Calculated properties

Nb2VO7 [Cm]
functional: r²SCAN+U+rVV10
remark: the magnetic order is undecided
net magnetic moment μ: 0.10 μ_B/atom